Calculated properties

[DFT (r2SCAN)] Cu2Rh (P-3m1): rhodium electric field gradient (V_zz) = -3.71 ×10²¹ V/m², (V_xx − V_yy)/V_zz at the Rh site = 0.00, copper electric field gradient (V_zz) = -0.92 ×10²¹ V/m², (V_xx − V_yy)/V_zz at the Cu site = 0.00, modulus of the copper nuclear quadrupole coupling e²Qq/h = 4.88 MHz, highest nuclear quadrupole resonance frequency of copper = 2.44 MHz
[DFT (r2SCAN)] Au5Mg4Zr (P4/mmm): zirconium electric field gradient (V_zz) = 1.48 ×10²¹ V/m², (V_xx − V_yy)/V_zz at the Zr site = 0.00, modulus of the zirconium nuclear quadrupole coupling e²Qq/h = 6.29 MHz, highest nuclear quadrupole resonance frequency of zirconium = 1.89 MHz
[DFT (r2SCAN)] CaPd3Sn2 (P6/mmm): Ca 3d partial density of states at the Fermi level per eV per Ca atom = 0.45, Pd 4d partial density of states at the Fermi level per eV per Pd atom = 0.20, Sn 5s partial density of states at the Fermi level per eV per Sn atom = 0.071, Sn 5p partial density of states at the Fermi level per eV per Sn atom = 0.41
[DFT (r2SCAN)] Ba3ZnGa2 (Cmmm): bulk modulus B = 25 GPa
[DFT (r2SCAN)] Cs3PuO4(OH)2·H2O (P21/c): magnetic moment = 0.07 μB/atom
[r2SCAN+U] F8Fe5O2 (P21): formation energy = -2.33 eV/atom
[DFT (r2SCAN)] La12Ni6Si (Im-3): L* = 79, colour parameter a* = 0.00, CIELAB b* = 2, C*_ab = 3
[DFT (r2SCAN)] Sc2RuZn (P4/mmm) (remark: metallic, and in good metals electrons carry most of the heat): B/G = 2.06, longitudinal sound velocity = 5.36 km s⁻¹, v_t = 2.91 km s⁻¹, mean acoustic wave velocity = 3.25 km s⁻¹, Debye temp. = 372 K, minimum lattice thermal conductivity = 0.92 W/m-K
[DFT (r2SCAN)] V2MnRu5 (I4/mmm): formation energy = -0.09 eV/atom
[DFT (r2SCAN)] TiRhSi (Pnma): plasma energy ħω_p = 2.65 eV, √⟨v_F²⟩ = 2.16 ×10⁵ m/s, λ × ρ_0 = 15.8 ×10⁻¹⁶ Ω m², lowest Drude plasma frequency = 2.23 eV, max. plasma freq. = 2.99 eV, figure of merit ρλ along the optimal transport axis = 12.8 ×10⁻¹⁶ Ω m²
[DFT (r2SCAN)] CuSi2Ti (P4/nmm): intensity reflection coefficient at 450 nm = 50 %, intensity reflection coefficient at 550 nm = 51 %, intensity reflection coefficient at 633 nm = 56 %, intensity reflection coefficient at 650 nm = 57 %
[DFT (r2SCAN)] CaNi2Sn (P63/mmc): ε_1 at 633 nm = -1.4, dielectric loss factor ε″ at 633 nm wavelength = 9.6
[DFT (r2SCAN)] Ag6AuSb (P-1): average interband contribution to Im(ε) in the 800–2500 nm range = 41
[DFT (r2SCAN)] Ag2Ba6Ni (P21/c): mean Ba Bader volume = 43.0 Å3, mean Ni Bader volume = 35.7 Å3, mean Ag Bader volume = 52.6 Å3
[DFT (r2SCAN)] ordered BaMgGe0.5Si0.5 (P4mm): Ba 5d partial density of states at the Fermi level per eV per Ba atom = 0.078, Ge 4s partial density of states at the Fermi level per eV per Ge atom = 0.001, Ge 4p partial density of states at the Fermi level per eV per Ge atom = 0.15, Si 3p partial density of states at the Fermi level per eV per Si atom = 0.14
[r2SCAN+rVV10] S3SiTe4Y8 (R-3m): L* = 64, colour parameter a* = 5, CIELAB b* = 6, C*_ab = 8